{"formula": "hexagonal Au4PdSr", "sg": "P-6m2, hexagonal", "case": "neutral Au-site vacancy (6-fold site), 36-atom cell", "xc": "optB88-vdW", "remark": "doubtful", "density of states N(E) averaged over approximately EF ± 0.4 eV [states/eV per atom]": 0.255}
{"formula": "BaAg8Te6", "sg": "R-3", "xc": "r²SCAN", "density of states N(E) averaged over approximately EF ± 0.4 eV [states/eV per atom]": 0.531}
{"formula": "hexagonal GaZnMn4C2", "sg": "P-6m2, hexagonal", "case": "neutral Ga-site vacancy, 32-atom cell", "xc": "HSE06", "density of states N(E) averaged over approximately EF ± 0.4 eV [states/eV per atom]": 0.304, "spin polarization ratio near the Fermi energy [%]": -9.39, "net spin magnetisation per cell [μB]": 45.81, "largest atomic spin magnetic moment [μB]": 3.039}
{"formula": "monoclinic PtZrSi2", "sg": "P21/m, monoclinic", "xc": "HSE06", "density of states N(E) averaged over approximately EF ± 0.4 eV [states/eV per atom]": 0.183}
{"formula": "hexagonal Ag2K", "sg": "P63/mmc, hexagonal", "case": "La-on-K substitution, 1 in 12", "xc": "r²SCAN", "density of states N(E) averaged over approximately EF ± 0.4 eV [states/eV per atom]": 0.328}
{"formula": "SnSi6C2Ge5", "sg": "P1", "case": "neutral Si vacancy (site 2 of 6), 28-atom cell", "xc": "r²SCAN", "density of states N(E) averaged over approximately EF ± 0.4 eV [states/eV per atom]": 0.196}
{"formula": "TiTaV2O6", "sg": "R3", "xc": "LDA", "density of states N(E) averaged over approximately EF ± 0.4 eV [states/eV per atom]": 0.607, "spin polarization ratio near the Fermi energy [%]": 29.87, "largest atomic spin magnetic moment [μB]": 1.859}
{"formula": "Ba2IrGaN", "sg": "P4/mmm", "case": "O substituting for N, 12.5% O", "xc": "r²SCAN", "remark": "doubtful: the cells may differ in a second way, such as a distortion that only some of them made, so their differences needn't come from the stated change", "density of states N(E) averaged over approximately EF ± 0.4 eV [states/eV per atom]": 0.538}
{"formula": "tetragonal AuPtCa2N", "sg": "P4/mmm, tetragonal", "case": "P-on-N substitution, 1 in 8", "xc": "HSE06", "density of states N(E) averaged over approximately EF ± 0.4 eV [states/eV per atom]": 0.367}
{"formula": "MoNbSe4", "case": "2D sheet", "xc": "PBEsol", "density of states N(E) averaged over approximately EF ± 0.4 eV [states/eV per atom]": 0.609}
{"formula": "ScTiCu4Al2", "sg": "Fddd", "case": "neutral Ti-on-Al antisite, 32-atom cell", "xc": "PBEsol", "density of states N(E) averaged over approximately EF ± 0.4 eV [states/eV per atom]": 0.498}
{"formula": "tetragonal In5PtBa", "sg": "P4/mmm, tetragonal", "case": "neutral Ba-site vacancy, 28-atom cell", "xc": "r²SCAN+SOC", "density of states N(E) averaged over approximately EF ± 0.4 eV [states/eV per atom]": 0.380}
{"formula": "hexagonal AgCo3", "sg": "P-6m2, hexagonal", "xc": "r²SCAN+rVV10", "density of states N(E) averaged over approximately EF ± 0.4 eV [states/eV per atom]": 0.788, "spin polarization ratio near the Fermi energy [%]": -68.64, "largest atomic spin magnetic moment [μB]": 1.976}
{"formula": "Y2ScGaN", "sg": "P4/mmm", "case": "neutral Ga vacancy, 30-atom cell", "xc": "PBEsol", "density of states N(E) averaged over approximately EF ± 0.4 eV [states/eV per atom]": 0.681}
{"formula": "orthorhombic Zn5Pd6Hf", "sg": "Cmmm, orthorhombic", "case": "neutral Pd-site vacancy (next to 2 Hf, 4 Pd and 6 Zn), 36-atom cell", "xc": "HSEsol", "density of states N(E) averaged over approximately EF ± 0.4 eV [states/eV per atom]": 0.259}
{"formula": "hexagonal ZnAuLa2Si2", "sg": "P-6m2, hexagonal", "xc": "r²SCAN+SOC", "density of states N(E) averaged over approximately EF ± 0.4 eV [states/eV per atom]": 0.609}
{"formula": "hexagonal IrTi6Ge2", "sg": "P-62m, hexagonal", "case": "neutral Ge on the Ti site (14-fold site), 27-atom cell", "xc": "r²SCAN+D3(BJ)", "density of states N(E) averaged over approximately EF ± 0.4 eV [states/eV per atom]": 0.845}
{"formula": "TaSn2TiS8", "case": "2D sheet", "xc": "HSE06", "density of states N(E) averaged over approximately EF ± 0.4 eV [states/eV per atom]": 0.152}
{"formula": "AgHgF6", "sg": "P-1", "xc": "HSE06", "density of states N(E) averaged over approximately EF ± 0.4 eV [states/eV per atom]": 0.141}
{"formula": "monoclinic TiZr5HfN7", "sg": "Cm, monoclinic", "case": "B-on-N substitution (site 6 of 7), 1 in 21", "xc": "PBEsol", "density of states N(E) averaged over approximately EF ± 0.4 eV [states/eV per atom]": 0.326}
{"formula": "monoclinic Al2Cu3Au", "sg": "C2/c, monoclinic", "case": "neutral Al-site vacancy, 48-atom cell", "xc": "PBEsol", "density of states N(E) averaged over approximately EF ± 0.4 eV [states/eV per atom]": 0.240}
{"formula": "cubic NbO", "sg": "Pm-3m, cubic", "case": "Co-on-Nb substitution, 1 in 12", "xc": "PBEsol+U", "density of states N(E) averaged over approximately EF ± 0.4 eV [states/eV per atom]": 0.416, "spin polarization ratio near the Fermi energy [%]": 3.35, "net spin magnetisation per cell [μB]": 2, "largest atomic spin magnetic moment [μB]": 2.010}
{"formula": "hexagonal Ti5P3", "sg": "P63/mcm, hexagonal", "case": "neutral Ti-site vacancy (8-fold site), 32-atom cell", "xc": "HSE06", "density of states N(E) averaged over approximately EF ± 0.4 eV [states/eV per atom]": 0.613}
{"formula": "Ge5Si4C", "sg": "Imm2", "xc": "HISS", "remark": "doubtful: the average over energy may be far from the value at the Fermi level itself, and can even change the other way", "density of states N(E) averaged over approximately EF ± 0.4 eV [states/eV per atom]": 0.010}
{"formula": "orthorhombic Nb5ScHf2C8", "sg": "Cmmm, orthorhombic", "case": "far pair", "xc": "mBEEF", "density of states N(E) averaged over approximately EF ± 0.4 eV [states/eV per atom]": 0.283}
{"formula": "trigonal Sn2TaTi3", "sg": "P-3m1, trigonal", "case": "neutral Ta-site vacancy, 54-atom cell", "xc": "TASK", "density of states N(E) averaged over approximately EF ± 0.4 eV [states/eV per atom]": 0.688}
{"formula": "tetragonal Mo2WNbSi8", "sg": "I4/mmm, tetragonal", "case": "neutral Mo-site vacancy, 24-atom cell", "xc": "PBEsol", "density of states N(E) averaged over approximately EF ± 0.4 eV [states/eV per atom]": 0.288}
{"formula": "Ca2MgAu3Al4", "sg": "C222", "case": "Pb substituting for Al (site 1 of 3), 1 in 12", "xc": "HSE06", "density of states N(E) averaged over approximately EF ± 0.4 eV [states/eV per atom]": 0.422}
{"formula": "monoclinic NiPtSi2", "sg": "P21/m, monoclinic", "xc": "WC", "density of states N(E) averaged over approximately EF ± 0.4 eV [states/eV per atom]": 0.314}
{"formula": "rhombohedral Al7NiRu6", "sg": "R-3, rhombohedral", "case": "Zn-on-Al substitution (next to 1 Ni and 7 Ru), 1 in 14", "xc": "r²SCAN", "density of states N(E) averaged over approximately EF ± 0.4 eV [states/eV per atom]": 0.678}
{"formula": "hexagonal NiPdCo4", "sg": "P-6m2, hexagonal", "case": "neutral Co-site vacancy (next to 9 Co and 3 Pd), 54-atom cell", "xc": "r²SCAN", "density of states N(E) averaged over approximately EF ± 0.4 eV [states/eV per atom]": 0.732, "spin polarization ratio near the Fermi energy [%]": -59.81, "largest atomic spin magnetic moment [μB]": 2.019}
{"formula": "cubic InRh2Mg", "sg": "Fm-3m, cubic", "case": "Ag-on-Mg substitution, 12.5% Ag", "xc": "HSE06", "density of states N(E) averaged over approximately EF ± 0.4 eV [states/eV per atom]": 0.300}